DFT results

a-InGaZnO4 (cooling rate 3 K/ps), O atom (bonded to 2 In and 1 Zn at 1.96 to 2.07 Å), pristine, quenched model 4
functional: HSE06 on r2SCAN geometries
remark: such values missed their lab check; a learned potential made the glass
quadrupole coupling C_Q of ¹⁷O: 4.55 MHz